First-principles data

Q: What does r²SCAN+rVV10 give for the band of the bend of OH bonded to Si (the higher in wavenumber of 2 such; one mode per cell) at the reacting site after the step O-SiH2I* + H2O → O-SiH2(OH)* + HI (earlier: SiH2I2 binds at O-H and loses I as HI) on α-cristobalite SiO₂(101) slab bearing 4.9 single silanols (≡Si-OH) per square nanometer of surface (1.6 nm² cell) (remark: not checked against measurements; the product may have lower forms)?
A: The IR intensity per cell with the field normal to the surface is 3.8 km/mol.